DFT results

## ZrSb (Cmcm, orthorhombic)
r²SCAN results
calculated energy gap: 0.00 eV